Simulation summary

ScTaO4 (scandium tantalate) (I41md, tetragonal) was studied in SevenNet-0 (machine-learned potential), where its lowest zone-center optical phonon frequency (negative if imaginary) equals 99.44 1/cm. L10 MnPd (P4/mmm) was studied in optB88-vdW (remark: not the ground state), where its lowest zone-center optical phonon frequency (negative if imaginary) equals 187.8 1/cm. Within optB88-vdW, Ba2CdO3 (P-3m1) is found to have a lowest zone-center optical phonon frequency (negative if imaginary) of 66.78 1/cm. Within vdW-DF-cx, PtS2Cl2 (C2/m, monoclinic) ([010] axis strained uniaxially by +2.4%) is found to have a lowest zone-center optical phonon frequency (negative if imaginary) of 107.4 1/cm. Within r²SCAN, HfV2Rh9 (P-3m1, trigonal) (+1.6% equibiaxial strain in (0001), other strain components zero) is found to have a lowest zone-center optical phonon frequency (negative if imaginary) of 72.74 1/cm. Ge3SnO8 (Cmmm) was studied in PBEsol, where its lowest zone-center optical phonon frequency (negative if imaginary) equals 130.3 1/cm, its average κL at 300 K equals 24.44 W m⁻¹ K⁻¹ and its directionally averaged lattice thermal conductivity at 300 K without isotope scattering equals 25.49 W m⁻¹ K⁻¹. Within MACE-MPA-0 (machine-learned potential), VRuCo2 (P4/mmm, tetragonal) is found to have a lowest zone-center optical phonon frequency (negative if imaginary) of 157.2 1/cm. CsLi2As (R-3m, rhombohedral) was studied in PBEsol, where its lowest zone-center optical phonon frequency (negative if imaginary) equals 32.24 1/cm, its average κL at 300 K equals 1.715 W m⁻¹ K⁻¹, its lattice thermal conductivity perpendicular to the c axis at 300 K equals 2.274 W m⁻¹ K⁻¹, its κL along the c axis at 300 K equals 0.597 W m⁻¹ K⁻¹ and its directionally averaged lattice thermal conductivity at 300 K without isotope scattering equals 1.732 W m⁻¹ K⁻¹. Within HSE06, V3Pd2 (I4/mmm, tetragonal) is found to have a lowest zone-center optical phonon frequency (negative if imaginary) of 87.13 1/cm. Within PET-MAD-S 1.6+D3(BJ) (machine-learned potential), CaNbOsGa (F-43m, cubic) is found to have a lowest zone-center optical phonon frequency (negative if imaginary) of 149.2 1/cm. ordered BeSe0.25Te0.75 (P-4m2, tetragonal) (pressurized to 6 GPa) was studied in PBEsol, where its lowest zone-center optical phonon frequency (negative if imaginary) equals 76.12 1/cm, its average κL at 300 K equals 58.73 W m⁻¹ K⁻¹, its lattice thermal conductivity perpendicular to the c axis at 300 K equals 63.60 W m⁻¹ K⁻¹, its κL along the c axis at 300 K equals 48.99 W m⁻¹ K⁻¹ and its directionally averaged lattice thermal conductivity at 300 K without isotope scattering equals 85.39 W m⁻¹ K⁻¹. SnGeSTe (Cm, monoclinic) was studied in r²SCAN, where its lowest zone-center optical phonon frequency (negative if imaginary) equals 23.87 1/cm. Within Tersoff (force field), ordered Si0.5Ge0.5 (Imm2, orthorhombic) is found to have a lowest zone-center optical phonon frequency (negative if imaginary) of 181.1 1/cm. HgSe (mercury selenide) (Pmmn, orthorhombic) was studied in PBEsol, where its lowest zone-center optical phonon frequency (negative if imaginary) equals 16.70 1/cm. Mg3Zn3S2Se4 (Cm, monoclinic) (uniaxial strain ∥ [010]: +2%, transverse dimensions constant) was studied in r²SCAN, where its lowest zone-center optical phonon frequency (negative if imaginary) equals 55.89 1/cm. Within PBEsol, Ti3MoSi2 (P-3m1, trigonal) is found to have a lowest zone-center optical phonon frequency (negative if imaginary) of 145.6 1/cm, a basal-plane resistivity due to electron-phonon scattering at 300 K of 73.92 μΩ·cm, a 300 K lattice-scattering resistivity along c of 47.94 μΩ·cm, a λ of 0.644 and an electron MFP at 300 K of 2.348 nm.